[r²SCAN] HgPbSe6Sn4 [P2/m, #10], biaxial ε∥ = +2%, (010) plane: computed band gap = 0.0 eV
[evGW0@r²SCAN] BCu2InTe4 [I-4, #82]: computed band gap = 1.4 eV
[PET-MAD-S 1.6 (machine-learned potential)] CdPb2S4Sn [R3m, #160] (remark: without LO-TO splitting): highest zone-center phonon = 248 cm⁻¹
[GGA-PBEsol] CoCuNaSeTe [P3m1, #156], in the unit cell of NaCuMnTeSe: magnetic moment = 0.5 μB per atom
[GGA-PBEsol] BaNb2O6 [Pmma, #51]: hole mass (harmonic mean over directions) = 1.949 m_e
[rev-vdW-DF2] NbTi2S2Se4 [P3m1]: volume = 21 Å³ per atom
[r²SCAN] AlNi2V [P4/mmm, #123], biaxial ε∥ = +1%, (001) plane: volume = 12 Å³ per atom
[GAM] NbPt3 [P21/m]: density of states within about 0.4 eV of the Fermi level = 0.528 states/eV per atom
[r²SCAN] In2LaNiRu [P4/nmm, #129]: density of states within about 0.2 eV of the Fermi level = 0.467 states/eV per atom
[vdW-DF2] F6HgMo [P6_3/mmc, #194]: formation energy = -2.4 eV per atom
[r²SCAN] AlNiPdTi [P-6m2, #187], +2% (10-10) biaxial strain, out-of-plane dimension fixed: density of states within about 0.2 eV of the Fermi level = 0.707 states/eV per atom, energy relative to the unstrained cell = 12.45 meV/atom, mean in-plane stress, positive in tension = 6.804 GPa
[optB88-vdW] Pt4SSe9V [P3m1, #156]: density of states within about 0.4 eV of the Fermi level = 0.318 states/eV per atom, spin polarisation near the Fermi level = 53.46 %, largest spin moment on one atom = 1.628 μB